First-principles data

[DD-PBE0] AlBN2 in Pm, +3.6% biaxial strain in the (100) plane, other dimensions held: calculated smallest direct gap = 4.920 eV